DFT results

When tetragonal CrAu6In (P4/mmm, tetragonal) (antiferromagnetic order between adjacent (110) planes) is calculated with r2SCAN-L (remark: doubtful: it includes the strain energy of another functional's geometry), the energy relative to the FM-initialized state is 8.77 meV per Cr atom.

When Pt9AuSn2 (P4/mmm) (+2% biaxial strain in the (001) plane) is calculated with HSEsol, the calculated energy gap is 0.0 eV.

When Ta2VO6 (P42/mnm) (+1% biaxial strain in the (100) plane) is calculated with PBEsol (remark: not the ground state), the magnetization M is 0.3 μB/atom.

We ran LDA on cubic LiNbRuGe (F-43m, cubic) and found that its frequency of the lowest Γ-point optical mode (negative values denote imaginary frequencies) is 197.4 cm-1.